Cu2HfTe3 in C2/m, monoclinic
functional: r2SCAN, of the electrons alone
n: 3.769
birefringence: 1.001

SrSnO3 in Imma
functional: r2SCAN, of the electrons alone, at long wavelengths
n: 1.992
birefringence: 0.018

ZrPtSn in F-43m, cubic
functional: r2SCAN, of the electrons alone
n: 3.949
birefringence: 0.000

LiMgBO3 in P63/m, hexagonal
functional: r2SCAN, of the electrons alone, at long wavelengths
n: 1.632
birefringence: 0.037

CsCuZrS3 in Cmcm, orthorhombic
functional: r2SCAN, of the electrons alone, at long wavelengths
n: 2.623
birefringence: 0.793

low-cristobalite GaPO4
functional: r2SCAN, of the electrons alone, at long wavelengths
n: 1.567
birefringence: 0.008
lab value: GaPO4 (quartz type, P3121): refractive index 1.603 (at 589 nm)

OsSeS in Pmn21, orthorhombic
functional: r2SCAN, of the electrons alone, at long wavelengths
n: 4.094
birefringence: 0.403

double perovskite K2NaGaF6
functional: r2SCAN, of the electrons alone, at long wavelengths
n: 1.416
birefringence: 0.000

NaTaO3 in R-3
functional: r2SCAN, of the electrons alone, at long wavelengths
n: 1.872
birefringence: 0.318

LaBN2 in Cmc21, orthorhombic
functional: r2SCAN, of the electrons alone, at long wavelengths
n: 2.489
birefringence: 0.140

RbVMoO6 in Cc, monoclinic
functional: r2SCAN, of the electrons alone, at long wavelengths
n: 2.146
birefringence: 0.246

S2I2 in Aea2
functional: r2SCAN, of the electrons alone, at long wavelengths
n: 2.534
birefringence: 1.337